First-principles data

BaFeO2H [P4/mmm] by MACE-MPA-0 (machine-learned potential) → Voigt–Reuss–Hill shear modulus 64.40 GPa, Hill Young's modulus E_H 163.4 GPa, single-crystal elastic constant C11 185.9 GPa, single-crystal elastic constant C12 102.1 GPa, single-crystal elastic constant C13 75.59 GPa, single-crystal elastic constant C33 182.0 GPa
CSe2 [P42/mnm] by optPBE-vdW → Voigt–Reuss–Hill shear modulus 1.50 GPa, Hill Young's modulus E_H 4.08 GPa, single-crystal elastic constant C11 5.27 GPa, single-crystal elastic constant C12 4.21 GPa, single-crystal elastic constant C13 4.88 GPa
La2SbTe [Imma] by MACE-MPA-0 (machine-learned potential) → Voigt–Reuss–Hill shear modulus 25.72 GPa, Hill Young's modulus E_H 66.00 GPa, Poisson's ratio (Voigt–Reuss–Hill average) 0.283, polycrystalline longitudinal elastic wave velocity v_l 3.665 km s⁻¹, transverse acoustic velocity v_T in polycrystalline form 2.016 km s⁻¹, Debye temperature from elastic wave velocities 205.3 K
Zr2FeIr [P4/mmm] by MACE-MPA-0 (machine-learned potential) → Voigt–Reuss–Hill shear modulus 49.41 GPa, Hill Young's modulus E_H 133.3 GPa, single-crystal elastic constant C11 215.4 GPa, single-crystal elastic constant C12 110.1 GPa, single-crystal elastic constant C13 117.6 GPa, single-crystal elastic constant C33 206.4 GPa
RaAs2O6 [P-31m] by PBEsol → Voigt–Reuss–Hill shear modulus 53.84 GPa, Hill Young's modulus E_H 139.3 GPa, single-crystal elastic constant C11 238.5 GPa, single-crystal elastic constant C12 92.92 GPa, single-crystal elastic constant C13 56.22 GPa
Mo3SSe5 [Cm] by MACE-MPA-0+D3(BJ) (machine-learned potential) → Voigt–Reuss–Hill shear modulus 30.73 GPa, Hill Young's modulus E_H 78.46 GPa, Poisson's ratio (Voigt–Reuss–Hill average) 0.277
Sc5Co4Pb [P4/mmm] by r²SCAN (remark: doubtful) → Voigt–Reuss–Hill shear modulus 41.94 GPa, Hill Young's modulus E_H 107.5 GPa, single-crystal elastic constant C11 172.5 GPa, single-crystal elastic constant C12 43.93 GPa, single-crystal elastic constant C13 53.94 GPa, single-crystal elastic constant C33 105.0 GPa
Hf11Ru [Immm] by PET-OMAD-S (machine-learned potential) → Voigt–Reuss–Hill shear modulus 30.27 GPa, Hill Young's modulus E_H 82.63 GPa, Poisson's ratio (Voigt–Reuss–Hill average) 0.365, polycrystalline longitudinal elastic wave velocity v_l 3.213 km s⁻¹, transverse acoustic velocity v_T in polycrystalline form 1.482 km s⁻¹, Debye temperature from elastic wave velocities 181.0 K